Calculated properties

Nd<sub>3</sub>ReO<sub>7</sub> (space group Cmcm, No. 63); r2SCAN; mean Bader atomic volume of neodymium: 16.3 Å³; mean Bader atomic volume of rhenium: 10.3 Å³; mean Bader atomic volume of oxygen: 13.6 Å³
BaMgTe<sub>2</sub> (space group Pnma, No. 62); r2SCAN+rVV10; mean Bader atomic volume of barium: 29.1 Å³; mean Bader atomic volume of magnesium: 7.4 Å³; mean Bader atomic volume of tellurium: 51.2 Å³
NpI<sub>5</sub> (space group P-1, No. 2); r2SCAN+rVV10; mean Bader atomic volume of neptunium: 20.9 Å³; mean Bader atomic volume of iodine: 47.8 Å³
K<sub>5</sub>BiO<sub>5</sub> (space group C2, No. 5); r2SCAN; mean Bader atomic volume of potassium: 20.6 Å³; mean Bader atomic volume of bismuth: 15.7 Å³; mean Bader atomic volume of oxygen: 18.3 Å³